intermetallic Sc3WFe8 (space group R3m); DFT-r2SCAN; average Bader charge of Sc 1.46 e; average Bader charge of W -0.16 e; average Bader charge of Fe -0.53 e